## cubic AlRh (#221), Cr diffusion via vacancies, substitutional on the Al site, paired with V_Al
RPBE on r²SCAN geometries results
remark: not checked against measurements; activation energies built on it missed their lab check
migration barrier (in all three dimensions): 2.68 eV
top of the highest hop in which the guest moves (above the lowest guest-vacancy pair): 2.68 eV

## ZrCl4 on clean anatase TiO2(001), molecular adsorbate, areal density 0.78 nm⁻²
r²SCAN+rVV10 results
remark: the real surface's reconstruction is left out; the surface is metastable, as it has a lower form; a bond of the surface opens
net Bader charge on the adsorbate: 0.02 e
vacuum level shift on adsorption: 1.26 eV